We ran the study of a defect in HSE06 (with r2SCAN's lattice and size correction) on a Br atom occupying a Se lattice site in rhombohedral BeSe in R3m and found that its Br's donor level below the conduction-band bottom, by HSE06 is 0.61 eV, its defect's acceptor level by HSE06, above the valence-band top is 3.19 eV and its defect's deepest level by HSE06, from the nearer band edge is 0.61 eV.
We ran the study of a defect in HSE06 (with r2SCAN+rVV10's lattice and size correction) on a Br atom occupying a Te lattice site in triclinic BiMg3Al5Te9 in P1 and found that its Br's donor level below the conduction-band bottom, by HSE06 is 0.37 eV, its defect's acceptor level by HSE06, above the valence-band top is 1.65 eV and its defect's deepest level by HSE06, from the nearer band edge is 0.37 eV.
We ran a hydrogen-like model (on r2SCAN's band mass) on Br on O's site in Mg4ZnO5 in P-1 (remark: a hydrogen-like estimate) and found that its Br's donor level below the conduction-band bottom, by HSE06 is 0.04 eV and its defect's deepest level by HSE06, from the nearer band edge is 0.04 eV.
When a Br atom occupying a Te lattice site in tetragonal LaAl3Te6 in P4/ncc is calculated with the study of a defect in HSE06 (with r2SCAN+rVV10's lattice and size correction), the Br's donor level below the conduction-band bottom, by HSE06 is 0.09 eV, the defect's acceptor level by HSE06, above the valence-band top is 1.87 eV and the defect's deepest level by HSE06, from the nearer band edge is 0.09 eV.
When a Br atom occupying a S lattice site in rhombohedral InGaS2 in R3m is calculated with the study of a defect in HSE06 (with r2SCAN+rVV10's lattice and size correction), the Br's donor level below the conduction-band bottom, by HSE06 is 0.19 eV, the defect's acceptor level by HSE06, above the valence-band top is 1.76 eV and the defect's deepest level by HSE06, from the nearer band edge is 0.19 eV.
When a Br atom occupying a Te lattice site in tetragonal AcAl3Te6 in P4/ncc is calculated with the study of a defect in HSE06 (with r2SCAN+rVV10's lattice and size correction), the Br's donor level below the conduction-band bottom, by HSE06 is 0.08 eV, the defect's acceptor level by HSE06, above the valence-band top is 2.00 eV and the defect's deepest level by HSE06, from the nearer band edge is 0.08 eV.
We ran the study of a defect in HSE06 (with r2SCAN+rVV10's lattice and size correction) on Br on Te's site in YAl3Te6 in P-31c and found that its Br's donor level below the conduction-band bottom, by HSE06 is 0.51 eV, its defect's acceptor level by HSE06, above the valence-band top is 2.11 eV and its defect's deepest level by HSE06, from the nearer band edge is 0.51 eV.
We ran the study of a defect in HSE06 (with r2SCAN+rVV10's lattice and size correction) on a Br atom occupying a Te lattice site in trigonal LuAl3Te6 in P-31c and found that its Br's donor level below the conduction-band bottom, by HSE06 is 0.50 eV, its defect's acceptor level by HSE06, above the valence-band top is 2.09 eV and its defect's deepest level by HSE06, from the nearer band edge is 0.50 eV.
When Br on Se's site in WSe2 in P63/mmc is calculated with the study of a defect in HSE06 (in r2SCAN+rVV10's lattice), the Br's donor level below the conduction-band bottom, by HSE06 is 0.24 eV and the defect's deepest level by HSE06, from the nearer band edge is 0.24 eV.